According to r2SCAN, Cr solute atom at the Σ9 (221) symmetric tilt grain boundary about the [1-10] axis in body-centred cubic Mo (one solute atom per 0.89 nm²) (remark: this method missed its lab check) has an E_seg at the most favorable segregation site, relative to a substitutional site in bulk Mo (negative if bound) of -0.91 eV.